Computed values

At the r2SCAN+SOC level, the (010) surface of Ta3MoAs3P in Cm (8.4 Å film) (remark: doubtful: it includes the strain energy of another functional's geometry) shows a surface energy of 2.41 J/m².